DFT results

[r2SCAN] YIrZn (P-62m): DOS(EF) (with SOC) = 0.46 per eV per atom, cohesive energy including spin-orbit coupling = 4.69 eV per atom
[r2SCAN] Y6Mg5Sn (Cmmm): DOS(EF) (with SOC) = 0.88 per eV per atom